First-principles data

| formula | symmetry | case | functional | result | lab value |
|---|---|---|---|---|---|
| NbVO5 | Cm | - | GGA-PBEsol | lattice constant a 12.28 Å; lattice constant b 3.699 Å; lattice constant c 3.999 Å; density 4.093 g/cm³; mean distance to the nearest neighbour 1.765 Å; β of the conventional cell 90.80 ° | - |
| NbTaHfC3 | #107 | W_Nb center, 1 out of 5 | r²SCAN | lattice constant a 3.192 Å; lattice constant c 13.53 Å; mean distance from the doped site to its 6 nearest neighbours 2.241 Å; change in volume per atom -0.628 % | - |
| FeLiAs | #129 | Ni_Li center, 1 out of 8 | GGA-PBEsol | lattice constant a 3.685 Å; lattice constant c 6.016 Å; mean distance from the doped site to its 9 nearest neighbours 2.635 Å; change in volume per atom -3.201 % | - |
| CoFeB | #69 | Cu_Fe center, 1 out of 12 | GGA-PBEsol | lattice constant a 4.139 Å; lattice constant b 6.944 Å; lattice constant c 7.126 Å; mean distance from the doped site to its 15 nearest neighbours 2.462 Å; change in volume per atom 0.168 % | - |
| Sc2YN3 | #12 | Ca_Y center, 1 out of 5 | GGA-PBEsol | lattice constant a 5.658 Å; lattice constant b 9.764 Å; lattice constant c 3.241 Å; mean distance from the doped site to its 6 nearest neighbours 2.389 Å; change in volume per atom -0.100 % | - |
| AuAl2 | #140 | - | GGA-PBEsol | lattice constant a 6.216 Å; lattice constant c 5.379 Å | - |
| VNb4Se8 | #194 | - | r²SCAN | lattice constant a 6.974 Å; lattice constant c 12.82 Å | c = 12.66 Å (Co1/4NbSe2 type, powder) |
| hexagonal Ag2O | - | Hg_Ag center, 1 out of 18 | r²SCAN | lattice constant a 3.184 Å; lattice constant c 4.910 Å; mean distance from the doped site to its 3 nearest neighbours 2.334 Å; change in volume per atom 1.020 % | - |
| Ni3Co3Fe2 | #115 | Al_Co center (next to 2 Co, 4 Fe and 6 Ni), 1 out of 12 | GGA-PBEsol | lattice constant a 3.503 Å; lattice constant c 6.945 Å; mean distance from the doped site to its 12 nearest neighbours 2.500 Å; change in volume per atom 0.661 % | - |
| SnScSbS4 | F222 | - | GGA-PBEsol | lattice constant a 7.690 Å; lattice constant b 7.696 Å; lattice constant c 10.83 Å; density 4.285 g/cm³; mean distance to the nearest neighbour 2.610 Å; mean distance from Sn to its 6 nearest neighbours 2.784 Å | - |
| CrPSe4 | #12 | - | rev-vdW-DF2 | lattice constant a 11.63 Å; lattice constant b 7.549 Å; lattice constant c 6.331 Å; density 4.767 g/cm³; mean distance to the nearest neighbour 2.292 Å; β of the conventional cell 91.42 ° | - |
| AlGa2P3 | #156 | - | GGA-PBEsol | lattice constant a 3.853 Å; lattice constant c 9.437 Å | - |
| MoWSi4 | #3 | P_Si center (site 8 of 8), dopant: P, 4.17% | r²SCAN | lattice constant a 4.583 Å; lattice constant b 7.938 Å; lattice constant c 6.604 Å; mean distance from the doped site to its 10 nearest neighbours 2.614 Å; change in volume per atom 0.089 % | - |
| ZnCaO2 | #156 | - | GGA-PBEsol | lattice constant a 3.493 Å; lattice constant c 16.34 Å | - |
| Si2CGe | Pmn21 | - | GGA-PBE | lattice constant a 3.341 Å; lattice constant b 6.399 Å; lattice constant c 5.622 Å | - |
| InBAs2 | #156 | - | GGA-PBEsol | lattice constant a 3.768 Å; lattice constant c 6.583 Å | - |